Calculated properties

| Formula | Functional | Remark | σ over sites of the lowest single-hop barrier for vacancy migration, charge +2 [eV] |
|---|---|---|---|
| vacant O site in amorphous In–Sc oxide (In:Sc = 5:1) | DFT-HSE06 | a learned potential made the glass; not checked against measurements | 0.41 |